BaCdSe2O6 (#148); hybrid DFT (HSE06) (remark: without LO-TO splitting); top zone-centre optical mode 826 cm^-1
ScRhPtPd (#47); DFT-LDA; N(E) within ~0.2 eV of EF 0.966 states/eV per atom; Fermi-surface average of vF 3.738 10⁵ m/s